{"compound": "SiO2-covered Si(001) (model #3)", "system": "Si atom (bonded to 3 O at 1.63 to 1.65 Å and 1 Si at 2.53 Å; 1.3 Å from the defect's centre; 4.6 Å into the amorphous SiO2 from the interface) at an O vacancy (charge 0; 5.6 Å into the amorphous SiO2 from the interface) in a stack", "method": "r2SCAN ΔSCF on HSE06 geometries", "remark": "atoms' shifts narrowly missed their lab check; one small model of the interface; the frozen core made Si's shifts 12% too large in test molecules; includes this model's interface dipole", "core-level Si 2p binding-energy shift (relative to the mean line inside the Si without the defect) [eV]": 3.61}